Calculated properties

Calculations on Sr2Pd4GaSi3 (space group P-4m2, no. 115) with r2SCAN meta-GGA yield an occupation n_3p per Si atom of 3.0 and a silicon 3p band centre (filled states only, Fermi level at zero) of -3.07 eV.

With r2SCAN+rVV10, we obtain for Cs2Li2NpSe4 (space group C2/m, no. 12) an occupation n_5p per Cs atom of 6.0, a Cs 5p-band center vs. VBM (occupied states) of -8.12 eV, an occupation n_6d per Np atom of 2.3, an occupation n_5f per Np atom of 3.9, a Np 5f-band center vs. VBM (occupied states) of -0.62 eV and an occupation n_4p per Se atom of 4.9.